trigonal ordered Ta$_{1.5}$Nb$_{0.5}$TiC$_3$ [P3m1], neutral Ti vacancy (site 1 of 2), 48-atom cell, from the pure elements / HSE06 hybrid DFT (remark: doubtful: it includes the strain energy of another functional's geometry) / formation energy: 7.06 eV
rhombohedral Hf$_3$Zr$_3$TaN$_8$ [R$\bar{3}$m], neutral Hf vacancy, 30-atom cell, from the pure elements / HSE06 hybrid DFT (remark: doubtful: it includes the strain energy of another functional's geometry) / formation energy: 3.90 eV
Mo4SSe3Te4 [P1], neutral Te vacancy (site 4 of 4), 24-atom cell, from the pure elements / HSE06 hybrid DFT (remark: doubtful: it includes the strain energy of another functional's geometry) / formation energy: 2.30 eV
RbCuC2 [P42/mmc], neutral Rb interstitial, 32-atom cell, from the pure elements / DFT-LDA (remark: doubtful: it includes the strain energy of another functional's geometry) / formation energy: -0.10 eV